- nickel monoaluminide (NiAl) (Pm3̄m), Ir replacing Al (IrAl): PBEsol on r²SCAN geometries (remark: not checked against measurements) solution energy of Ir relative to bulk Ir and bulk Al 1.49 eV
- IrCl on Al/Ir-terminated IrAl(110) in the presence of preadsorbed iodine (3.9 × 10¹⁴ atoms/cm²), slab cell with a surface area of 1.02 nm²: optB88-vdW//rev-vdW-DF2 (remark: the same calculation in rev-vdW-DF2 missed its lab check on clean surfaces) formation energy, ΔE_form, using solid Ir, HCl gas and H₂ gas as references 0.24 eV, ΔΔE_ads vs. clean surface (positive = weaker binding) 0.28 eV
- zinc-blende GaAs (F-43m), interstitial Ti, charge +2, spin 1, about C3v symmetry, nucleus: Ga with 4 As at 2.36 to 2.53 Å and 1 Ti at 2.71 Å, 2.71 Å from the atom with the most spin: PBEsol on HSE06 geometries net spin within the atom's Voronoi cell 0.027 electrons
- B on Si's site with added H near the interface of Si4O5N2 on Si(001), 7.7 Å into the Si from interface 1: HSE06 (remark: one site in one model) net magnetic moment (spin only) in charge state -1 1 μ_B, largest local magnetic moment by Hirshfeld analysis, on Si, charge state -1 0.29 μ_B
- MoCl₅ on the (321) surface of molybdenum precovered with 7.2 CH₃ species per nm², slab cell with a surface area of 1.11 nm²: r²SCAN+rVV10//rev-vdW-DF2 (remark: the same calculation in rev-vdW-DF2 missed its lab check on clean surfaces; the layer rearranges into a higher form than its reference, and a lower one may exist; the search may have missed a lower arrangement of the layer) chemisorption or physisorption energy (negative if bound) -3.15 eV
- gallium nitride (GaN), Zn–Be defect pair (Zn_Ga–Beᵢ), most stable geometry for each charge state: DD-r²SCAN (remark: not checked against measurements) relaxation volume in charge state +1 with the Fermi level at the valence band maximum 6.5 Å^3, defect relaxation volume in charge state +1 at E_F = E_CBM 12.5 Å^3, sensitivity of the defect formation energy to biaxial tensile strain in the (001) plane, charge state +1, electron chemical potential at the VBM -89 meV/%, strain derivative of the defect formation energy for uniaxial stress along [100] (tensile strain positive), charge state +1, E_F at the VBM, minimum over defect orientations -33 meV/%, maximum strain derivative of the defect formation energy over orientations, uniaxial tension along [100], charge state +1, Fermi level at the VBM -23 meV/%
- hydroxylated α-cristobalite SiO₂(101) (single silanols, 4.9 OH/nm²), reaction O-SiH(NMe2)2* + NH3 → O-Si(NH2)(NMe2)2* + H2 (co-reactant's ligand exchange; following O-H* + SiH(NMe2)3 → O-SiH(NMe2)2* + HNMe2; the grafted Si is bonded to one O of the surface), A_cell = 1.63 nm²: transition-state theory on HSE06-D3(BJ)//r²SCAN+rVV10 with a CCSD(T) cluster correction (remark: r2SCAN+rVV10 missed its lab check on barriers; a higher saddle may lie on the way) log10(k_f/s⁻¹) at 300 °C starting from the adsorbed pre-reaction complex -4.8, log10(k_f/s⁻¹) at 400 °C starting from the adsorbed pre-reaction complex -2.5
- breakup of surface-bound Ir(CH₂CHCH₂)₃ into adsorbed Ir(CH₂CHCH₂)₂ and CH₂CHCH₂ fragments on the (211) face of iridium already carrying 7.7 NH per square nanometer, slab cell with a surface area of 1.82 nm²: harmonic transition-state theory on RPBE//rev-vdW-DF2 (remark: may be too fast, as any rise to the separated fragments isn't counted) log10 of the unblocked reaction probability per gas-surface encounter at 300 °C (no blocking by the layer) -29.2
- an O vacancy near the interface of nitrided SiO2 on Si(001), 4.0 Å into the amorphous SiO2 from interface 1, at a site bonded to 2 Si: r2SCAN (remark: one site in one model; shallow levels aren't counted) charge state stable for all Fermi levels in the Si band gap 0.00 e
- Co₃₅W₆₅ in amorphous form, melt-quenched, parallel starting moments, frozen lattice: r²SCAN + Kubo-Greenwood on PBEsol geometries (remark: the same calculation in PBEsol missed its lab check on glasses; not fully relaxed; this functional tends to overestimate metals' moments; a learned potential made the glass) spin-resolved residual resistivity, spin parallel to the initial moments 260 micro-ohm cm, residual resistivity of the spin channel antiparallel to the starting moments 280 micro-ohm cm
- Ir_Si defect in the first atomic layer of Si-terminated t-WSi₂(112), relaxed Ir position: off-site: BEEF-vdW on rescaled rev-vdW-DF2 geometries (remark: the same calculation in rev-vdW-DF2 missed its lab check on pure metals; metastable, as the impurity lies over 1 eV lower away from the site) substitutional formation energy E_form (Ir supplied by solid iridium, Si removed to solid silicon) 0.89 eV, segregation energy ΔE_seg referenced to a like site 4.4 Å beneath the surface (negative values favour this site) -1.40 eV
- amorphous oxide with a metal composition of In:Ga:Zn = 1:3:2, undefected host, quenched structure no. 8: LAK ΔSCF on r²SCAN geometries (remark: such values missed their lab check; a learned potential made the glass) shift of the mean ΔBE (O 1s − In 3d) from its value in crystalline In₂O₃ 0.34 eV, shift in mean XPS binding energy difference (O 1s − Ga 2p), referenced to crystalline β-phase Ga₂O₃ -0.09 eV, shift of the mean ΔBE (O 1s − Zn 2p) from its value in crystalline ZnO -0.25 eV